Calculated properties

r2SCAN molecular dynamics predicts that the recoil ejection of RuO from the surface of initially bare Ru(10-10), then modified (added O: 13.1 per nm²) (kick along the outward normal to the group RuO as a whole with ligands that it shared with its neighbours, which has 8 Ru-Ru, 2 Ru-O and 2 O-Ru bonds to the surface and whose Ru lies 1.59 Å below the highest atom, 0.92 nm² cell at 0 K) (remark: not checked against measurements) has an estimated residual outward kinetic energy of RuO after escape, for a recoil energy of 10.74 eV of 0.09 eV, an estimated residual outward kinetic energy of RuO after escape, for a recoil energy of 11.86 eV of 1.07 eV and an estimated residual outward kinetic energy of RuO after escape, for a recoil energy of 13.13 eV of 2.02 eV.